Calculated properties

HfNb$_{3}$O$_{8}$ [Pmmm, No. 47], +0.8% biaxial strain in the (001) plane by DFT (PBE) => V/N 12.4 Å^3/atom
Sr$_{2}$MnReBi$_{4}$ [I$\bar{4}$m2, No. 119] by DFT (PBE) (remark: doubtful) => V/N 28.9 Å^3/atom
GeSi$_{9}$ [Cm, No. 8], at 3 GPa by DFT (PBEsol) => V/N 19.8 Å^3/atom
Hg$_{2}$SnSe$_{2}$Te [I4/mmm, No. 139] by DFT-LDA => V/N 24.8 Å^3/atom
WReSSe$_{3}$ [P3m1, No. 156] by PBE+D3(BJ) => V/N 19.0 Å^3/atom
Li$_{2}$CrTe$_{2}$ [P$\bar{4}$m2, No. 115] by DFT (PBE) => V/N 26.4 Å^3/atom
CuMgSe$_{2}$ [R3m, No. 160], -2% uniaxial strain along [0001] by PET-OMat-S (machine-learned potential) => V/N 23.6 Å^3/atom
PbAl$_{2}$ZrO$_{6}$ [I$\bar{4}$2m, No. 121] by SevenNet-l3i5 (machine-learned potential) => V/N 10.6 Å^3/atom